Calculated properties

When a pair made of a substitutional Si impurity at the Hf site and a substitutional W impurity at the Hf site in monoclinic HfO2 (P2_1/c, #14) (most stable geometry for each charge state) is calculated with r2SCAN meta-GGA (remark: the supercell may bias an open shell's anisotropy; not checked against measurements), the dE_f/dε for biaxial strain in the (001) plane, tension positive, q = 0 is 102 meV/% and the strain derivative of the defect formation energy under uniaxial tension along [100], charge state 0 is -15 meV/%. When gaseous CH2FO (name: fluoromethoxy radical) is calculated with binary-encounter-Bethe (BEB) theory on G0W0 levels//ωB97X-D3(BJ) (remark: this method missed its lab check), the total electron ionization (EI) cross-section maximum is 5.14 Å².